Computed values

Al_Si in HfGe2Si3N8 (R-3m, No. 166) (1 in 6) was studied in r2SCAN, where its lattice parameter a equals 5.769 Å, its cell parameter along the c axis equals 14.23 Å, its average bond length at the dopant site (6 nearest neighbors) equals 1.991 Å and its relative change in volume per atom equals 0.753 %.